* α-GeSe, Sr_Ge: DD-RSH-CAM d_min(Sr–Se), q = 0 3.00 Å, off-center displacement of Sr (charge state 0) 0.53 Å